DFT results

Al4NP2As [R3m]
functional: PET-OMat-S (machine-learned potential)
B0: 87 GPa

BaAgZn2Ga [Imm2]
functional: MACE-MPA-0 (machine-learned potential)
B0: 37 GPa

Pb3HgSeTe3 [Amm2]
functional: HISS
B0: 29 GPa

ordered Ta0.5Nb0.5Mo [P4/mmm]
functional: SevenNet-l3i5 (machine-learned potential)
B0: 226 GPa

ordered In3Se0.5S1.5 [Pm]
functional: PET-OMAD-S (machine-learned potential)
B0: 40 GPa

ordered Mg0.25Hg0.75O [Cmcm]
functional: MACE-MPA-0 (machine-learned potential)
remark: doubtful: it relaxed to a cell whose proportions differ from the given one's by over 8%
B0: 77 GPa

Nb4AuZnC2 [P-6m2]
functional: PBEsol
B0: 191 GPa

RbSrMgIn [F-43m]
functional: PET-OMat-S (machine-learned potential)
B0: 14 GPa

ZnHgSe2 [Cm]
functional: PBEsol
B0: 56 GPa

LiHfRhSn [F-43m]
functional: PBEsol
B0: 143 GPa

KTlCu2Cl4 [I222]
functional: HSE06
remark: doubtful
B0: 13 GPa

MgZn4Se5 [I-4]
functional: PBEsol
B0: 61 GPa

ordered Ga1.5In0.5S3 [R3]
functional: PBEsol
B0: 89 GPa

Ca6Si2O [Fm-3m]
functional: PBEsol
B0: 47 GPa

Cs2NaInBr4 [P2/m]
functional: PBEsol
B0: 16 GPa

BaSr2NiO4 [C2/c]
functional: rigid-ion Morse (force field)
B0: 67 GPa